Calculated properties

Within HSE06, a neutral Rh interstitial in SrRh4Ga6 (P-6m2) (33-atom cell) is found to have a DOS within ~0.4 eV of EF of 0.329 states/eV per atom.

Within r2SCAN+D3(BJ), Pt6VZr (P4/mmm) is found to have a DOS within ~0.4 eV of EF of 0.576 states/eV per atom, a spin polarization near EF of 43.43 % and a largest local spin magnetic moment μ_spin of 1.766 μB.

Li substituting for Pd (next to 2 Au and 10 Pd) in Pd7Au (Fm-3m) (1 in 28) was studied in r2SCAN, where its DOS within ~0.4 eV of EF equals 1.381 states/eV per atom.

Within r2SCAN, Sn3V2S10 (C2/m) is found to have a DOS within ~0.4 eV of EF of 0.271 states/eV per atom, a spin polarization near EF of 68.23 % and a largest local spin magnetic moment μ_spin of 1.088 μB.

Within r2SCAN+SOC, Ti substituting for Ca (TiCa) (11-fold site) in AuCa2Ge2 (C2/m) (1 in every 12 substituted) is found to have a DOS within ~0.4 eV of EF of 0.296 states/eV per atom.

A neutral B interstitial (B_i) in PtTi2Si2 (P4/mbm) (simulation box of 30 atoms) was studied in OFR2, where its DOS within ~0.4 eV of EF equals 0.528 states/eV per atom.

InCu8 (I4/mmm) was studied in LDA, where its DOS within ~0.4 eV of EF equals 0.309 states/eV per atom.

A neutral C vacancy (VC) in ZnCr2C (P63/mmc) (simulation box of 32 atoms) was studied in r2SCAN (remark: doubtful), where its DOS within ~0.4 eV of EF equals 0.565 states/eV per atom, its spin polarization near EF equals -9.10 %, its total spin moment ms of the cell equals 4.387 μB and its largest local spin magnetic moment μ_spin equals 2.434 μB.

Pd substituting for Ir (PdIr) (site 1 of 2) in Al16Ir7Ti6 (Fm-3m) (1 in every 7 substituted) was studied in LAK, where its DOS within ~0.4 eV of EF equals 0.423 states/eV per atom.

In3Zn2 (P63/mmc) was studied in PBEsol, where its DOS within ~0.4 eV of EF equals 0.368 states/eV per atom.

Within HISS, CV2 (P-3m1) is found to have a DOS within ~0.4 eV of EF of 0.322 states/eV per atom.

L12 Ir3Ta was studied in HSE06, where its DOS within ~0.4 eV of EF equals 0.228 states/eV per atom.

Cu3Ag2Pd4 (C2/m) was studied in r2SCAN, where its DOS within ~0.4 eV of EF equals 0.478 states/eV per atom.

Sn substituting for Ga (SnGa) (8-fold site) in Ga3PdPt4La2 (C222) (1 in every 9 substituted) was studied in HSEsol, where its DOS within ~0.4 eV of EF equals 0.370 states/eV per atom.

Within HSE06, a neutral N vacancy (VN) in NiCoLa2N (P4/mmm) (simulation box of 30 atoms) is found to have a DOS within ~0.4 eV of EF of 0.412 states/eV per atom.

P substituting for O (PO) in hexagonal ZrO (1 in every 18 substituted) was studied in r2SCAN, where its DOS within ~0.4 eV of EF equals 0.099 states/eV per atom.

C substituting for N (CN) (site 4 of 4) in TiHf5N6 (P2/m) (1 in every 12 substituted) was studied in BEEF-vdW, where its DOS within ~0.4 eV of EF equals 0.339 states/eV per atom.

Within PBEsol, Co5Pt3Pd2 (P4/mmm) is found to have a DOS within ~0.4 eV of EF of 1.187 states/eV per atom, a spin polarization near EF of -62.94 % and a largest local spin magnetic moment μ_spin of 1.915 μB.

Within PBEsol, Y2Sb (I4/mmm) is found to have a DOS within ~0.4 eV of EF of 1.033 states/eV per atom.

Within rev-vdW-DF2, a neutral Mo-on-W antisite (next to 2 Mo and 6 W) in W8Mo (I4/mmm) (27-atom cell) is found to have a DOS within ~0.4 eV of EF of 0.530 states/eV per atom.

Hf substituting for Zr in YZrMo4 (F-43m) (1 in 4) was studied in vdW-DF-cx, where its DOS within ~0.4 eV of EF equals 0.900 states/eV per atom.

Within r2SCAN, Bi substituting for Co (BiCo) in CoRbCl3 (P63/mmc) (1 in every 6 substituted) is found to have a DOS within ~0.4 eV of EF of 0.338 states/eV per atom, a spin polarization near EF of -99.33 %, a total spin moment ms of the cell of 14 μB and a largest local spin magnetic moment μ_spin of 2.529 μB.

PbSn4In3Co4 (Amm2) was studied in r2SCAN, where its DOS within ~0.4 eV of EF equals 0.689 states/eV per atom and its energy relative to the composition-weighted average of CoInSn and CoSnPb in their P4/mbm forms equals 6.050 meV per atom.

Fe substituting for Mo in A15 Mo3Ge (Pm-3n) (1 in 24) was studied in PBEsol, where its DOS within ~0.4 eV of EF equals 0.548 states/eV per atom, its spin polarization near EF equals 3.02 %, its total spin moment ms of the cell equals 1.979 μB and its largest local spin magnetic moment μ_spin equals 1.794 μB.

Within PBEsol, Lu substituting for La (LuLa) in SnGa4Zn3La2 (C222) (1 in every 6 substituted) is found to have a DOS within ~0.4 eV of EF of 0.313 states/eV per atom.

Within PBEsol, Cd substituting for Pt in L10 FePt (P4/mmm) (1 in 16) is found to have a DOS within ~0.4 eV of EF of 0.767 states/eV per atom, a spin polarization near EF of -36.67 % and a largest local spin magnetic moment μ_spin of 2.906 μB.

Within PBEsol, a neutral Te self-interstitial (Te_i) in Sc8As3Te3Se (R-3m) (simulation box of 30 atoms) is found to have a DOS within ~0.4 eV of EF of 0.481 states/eV per atom.

BiCr4Se8 (R-3m) was studied in r2SCAN, where its DOS within ~0.4 eV of EF equals 0.352 states/eV per atom, its spin polarization near EF equals 75.42 % and its largest local spin magnetic moment μ_spin equals 3.240 μB.

Within r2SCAN, Y substituting for Ca (YCa) (6-fold site) in Cu2Ca3 (P4/mbm) (1 in every 18 substituted) is found to have a DOS within ~0.4 eV of EF of 0.661 states/eV per atom.

Within vdW-DF-cx, Pb substituting for Ru in NbRu2Al (Fm-3m) (1 in 16) is found to have a DOS within ~0.4 eV of EF of 0.397 states/eV per atom.

Within r2SCAN, a neutral Pt-on-Fe antisite (PtFe) in Ni4PtFe3 (R-3m) (simulation box of 32 atoms) is found to have a DOS within ~0.4 eV of EF of 0.788 states/eV per atom, a spin polarization near EF of -66.26 % and a largest local spin magnetic moment μ_spin of 3.115 μB.

Within LDA, a neutral H interstitial (H_i) in Cr3As (Pm-3n) (simulation box of 32 atoms) is found to have a DOS within ~0.4 eV of EF of 0.901 states/eV per atom.